Formula, Space group, Theory, Result
Ti2Zr3Al, "P4/mmm, #123", r²SCAN+SOC, energy of formation -0.10 eV/atom
Rb2CsNbO4, I-42m, GGA-PBEsol, calculated smallest direct gap 3.469 eV